DFT results

According to DFT (PBEsol), NaHgSbO4 (I-4) (remark: doubtful) has a mean electronic relative permittivity of 3.828 and a long-wavelength refractive index (mean over directions) of 1.957. At the r2SCAN+D3(BJ) level, PdPtS8Sn2 (P-1, No. 2) ((100) in-plane biaxial strain of +1.2%) shows a lowest optical phonon at the zone centre (negative if imaginary) of 77.81 cm⁻¹.